Task: estimate the LDA result for SrCaN4 in C2.
Answer: electronic DOS in a window of about ±0.4 eV centered on the Fermi energy 0.457 states/eV per atom